Computed values

tetragonal LiCd₂AlO₄ (I-42m, No. 121) (constrained to the LiZn₂AlO₄ lattice) was studied in DD-r2SCANH, where its computed Eg equals 4.28 eV.
rock-salt CaO (Fm-3m) (+1% biaxial strain in the (110) plane) was studied in PBEsol0, where its computed Eg equals 5.93 eV. Experiment gives unstrained CaO (rock-salt, Fm-3m) a band gap of 7.09 eV.
Within GW (G₀W₀@HSE06), InAl7N5AsP2 (Pm) (+2% uniaxial strain along [010]) is found to have a computed Eg of 1.23 eV.
CuAu-ordered Ga₀.₅Al₀.₅As was studied in HSE06, where its computed Eg equals 1.88 eV.
tetragonal Al₂B₃N₅ (I-4m2, No. 119) (P = 10 GPa) was studied in HSE06, where its computed Eg equals 3.72 eV.
stannite Cu2CdSiTe4 (I-42m) (+1% biaxial strain in the (001) plane) was studied in evGW@r2SCAN, where its computed Eg equals 1.10 eV.
Sr6SnPbNF (F-43m) (on the lattice of Ca6SnPbNF) was studied in PBEsol, where its computed Eg equals 0.00 eV.
Within B3LYP, Al4SeS3Cl4 (P3m1) is found to have a computed Eg of 5.36 eV.
monoclinic Cs₂SrPb₂Se₂S₂ (C2/m, No. 12) was studied in mBJ, where its computed Eg equals 2.00 eV.
monoclinic Ca₂SnGeSe₄ (P2/m, No. 10) was studied in HSE06, where its computed Eg equals 1.50 eV.
Within MS-B86bl, Cs2NaInBr6 (Fm-3m) is found to have a computed Eg of 2.36 eV.
Within HSE06+D3(BJ), trigonal SnPtS₄ (P-3m1, No. 164) (P = 1 GPa) is found to have a computed Eg of 1.47 eV.